Sr(111) on OsO2(110) (rutile structure) by r2SCAN+rVV10 (remark: this method failed its lab check) → work of interfacial separation per unit area 2.93 J/m2, work of adhesion (capped at twice the metal surface energy) 0.86 J/m2, wetting angle 0 deg
tetragonal ZrSiO₄(100) with a tetragonal Y₂Ge₂O₇(100) overlayer by r2SCAN+rVV10 → interface separation energy 1.36 J/m2, shortest interatomic distance across the interface 1.97 Å, potential step due to the interface dipole -0.28 eV